{"formula": "V4AlSiC2", "sg": "P-6m2", "xc": "r2SCAN", "V 3d partial density of states at the Fermi level per eV per V atom": 0.80, "Al 3p partial density of states at the Fermi level per eV per Al atom": 0.058, "Si 3p partial density of states at the Fermi level per eV per Si atom": 0.18, "C 2p partial density of states at the Fermi level per eV per C atom": 0.036}